Calculated properties

* Cu2InAlO4 in Imm2: LDA+U directional harmonic mean hole mass ⟨1/m_h*⟩⁻¹ 2.707 m0